Computed values

With PBEsol, we obtain for TiRhCoZn (F-43m, No. 216) a density of states within about 0.4 eV of the Fermi level of 0.323 states/eV per atom.
With PBEsol, we obtain for Mo2NbVSe8 (Pmm2, No. 25) a density of states within about 0.4 eV of the Fermi level of 0.580 states/eV per atom and a largest spin moment on one atom of 0.000 μB.
With PBEsol, we obtain for Li4Sr4BiSb3 (I4mm, No. 107) a bulk modulus of 35 GPa.
With PET-OMAD-S (machine-learned potential), we obtain for CaMgIn (P-62m, No. 189) (remark: without LO-TO splitting) a highest zone-center phonon of 212 cm⁻¹.
With HSE06, we obtain for a (101) film of CaGe3 (about 13 Å thick) a theoretical band gap of 0.00 eV.
With HISS, we obtain for Mn3Ga2Al (Cmmm, No. 65) a magnetic moment of 1.81 μB per atom.
Calculations on the (10-10) surface of La6RuSn2 (P-62m, No. 189) (21.8 Å film) with optB88-vdW yield a work function of 2.64 eV.
With HSE06, we obtain for Sr4SSe3 (P2/c, No. 13) a theoretical band gap of 3.14 eV.
With PET-OMat-S (machine-learned potential), we obtain for Pt replacing Ir (Pt_Ir) in BaIr2RhGa4 (R-3m, No. 166) (1 in 8) a substitution energy of -0.63 eV.
Calculations on Re replacing Si (Re_Si) in tetragonal iron disilicide (1 in 16) with HSE06 yield a density of states within about 0.4 eV of the Fermi level of 0.215 states/eV per atom.
With LDA, we obtain for anhydrous magnesium sulfate (I41/amd, No. 141) a theoretical smallest direct gap of 5.773 eV.
Calculations on a neutral Sb monovacancy (V_Sb) in cobalt(II) antimonate (P-31m, No. 162) (27-atom cell) with PBEsol (remark: not the ground state; doubtful: the moment doesn't fit the electron count, so bands are partly filled on this k-mesh) yield a net spin moment of the cell of 10.41 μB and a largest spin moment on one atom of 2.312 μB.
Calculations on the (11-20) surface of NaTl2CrCl6 (P-3m1, No. 164) (6.9 Å film) with PBEsol yield a largest spin moment on one atom of 2.703 μB.
Calculations on K2ScTlBr6 (R3, No. 146) with PBEsol yield a theoretical widest gap near the Fermi level of 2.824 eV and a theoretical gap between filled and empty levels of 2.824 eV.
With HSE06, we obtain for the (100) surface of YbAg2Si2 (I4/mmm, No. 139) (8.3 Å film) (remark: doubtful) a work function of 4.00 eV.
With PBEsol, we obtain for Au replacing Ga (Au_Ga) in hexagonal gallium mononitride (1 in 18) a net spin moment of the cell of 2 μB and a largest spin moment on one atom of 0.475 μB.